First-principles data

lutetium indium sulfide (LuInS₂) (P6₃/mmc) was studied in HSE06, where its calculated Eg equals 1.21 eV.
intermetallic TiMo₂ (Cmme) was studied in HSE06, where its calculated Eg equals 0.00 eV.
Within PBEsol, strontium calcium nickel carbide (SrCaNi₂C₂) (Fmmm) is found to have a calculated Eg of 0.00 eV.
Within mBEEF, In₆NP₄As (R3) ((0001) biaxial strain, ε = +2%) (remark: doubtful: the gap is so narrow that the bands may be crossed or inverted) is found to have a calculated Eg of 0.04 eV.
Within HSE06, GaNaGeSe₄ (I4̄) is found to have a calculated Eg of 2.99 eV.
Within CAM-B3LYP, Ag₂CuC₃N₃S₃ (Cm) is found to have a calculated Eg of 6.04 eV.
SrCaCu2 (Amm2) was studied in LDA, where its calculated Eg equals 0.00 eV.
Within DSH, barium gallium vanadium oxide (Ba₂GaVO₆) (Fm3̄m) (same cell size and shape as Ba₂GaTaO₆) is found to have a calculated Eg of 3.43 eV.
intermetallic CdNbCu₄ (F4̄3m) was studied in vdW-DF-cx, where its calculated Eg equals 0.00 eV.
Within HSE06, KIn3F4 (Pm) is found to have a calculated Eg of 2.01 eV.
Within HSE06, strontium mercury indium germanide (SrHgIn₂Ge) (I4mm) ((110) biaxial strain, ε = -2.4%) is found to have a calculated Eg of 0.00 eV.
MgCd4Te5 (I-4m2) (-1% biaxial strain in the (001) plane) was studied in r2SCANh, where its calculated Eg equals 1.97 eV.
ZnIn₂GeN₄ (I4̄) was studied in r2SCAN, where its calculated Eg equals 0.68 eV.
Bi₂Ti₄Sb₅As (Amm2) ((010) biaxial strain, ε = +1.2%) was studied in HSEsol, where its calculated Eg equals 0.00 eV.
Within PBEsol, calcium aluminum nitride (Ca₃AlN) (Pm3̄m) is found to have a calculated Eg of 0.00 eV.
lanthanum oxide fluoride (F4̄3m) was studied in optB88-vdW, where its calculated Eg equals 4.78 eV.
TiNa₂RbCsTe₄ (P2) was studied in HSE06, where its calculated Eg equals 2.19 eV.
TiZrAg (I4mm) was studied in r2SCAN, where its calculated Eg equals 0.00 eV.
Within r2SCAN+rVV10, Pd4Ga (Cmmm) (on the lattice of Pd4Si) is found to have a calculated Eg of 0.00 eV.
Within RS-DDH, ordered Mg₀.₅Hg₀.₅Se (P4̄m2) ((001) biaxial strain, ε = +2.4%) is found to have a calculated Eg of 1.35 eV.
Within TPSSh, germanium disulphide (P2₁/c) is found to have a calculated Eg of 3.21 eV. Measurements on GeS2 (phase not stated) find a band gap of 3.4 eV.
Within LDA, Hf3Te2 (I4/mmm) (+0.75% biaxial strain in the (001) plane) is found to have a calculated Eg of 0.00 eV.
SiSbH (P3m1) was studied in rev-vdW-DF2, where its calculated Eg equals 1.32 eV.
Hf2GaN (P63/mmc) was studied in PBEsol, where its calculated Eg equals 0.00 eV.
Within LDA, tricalcium dibismuthide (P3̄m1) is found to have a calculated Eg of 0.34 eV.
Within PBEsol+DMFT, intermetallic Nb₃Pb (Cmcm) is found to have a calculated Eg of 0.00 eV. Experimentally, Nb3Pb (A15, Pm-3n) has a band gap of 0 eV (a metal, no gap).
Within AK13, Cd2Mg4SOTe4 (C2) is found to have a calculated Eg of 2.33 eV.
Within HSE06, niobium vanadium oxide (NbVO₅) (Ama2) ((001) biaxial strain, ε = +3.6%) is found to have a calculated Eg of 3.38 eV.
Within HISS, CdHgZn2Se4 (R3m) is found to have a calculated Eg of 1.36 eV.
Ba₃As₂P₄N₈O₆ (P1̄) (ε_[001] = +2.4%, uniaxial) was studied in LDA, where its calculated Eg equals 3.58 eV.
Within HSE06, ordered PbSe₀.₈Te₀.₂ (R3̄m) ((0001) biaxial strain, ε = -1%) is found to have a calculated Eg of 0.68 eV.
Within HSE06, SnGeSi₄ (P3m1) is found to have a calculated Eg of 0.72 eV.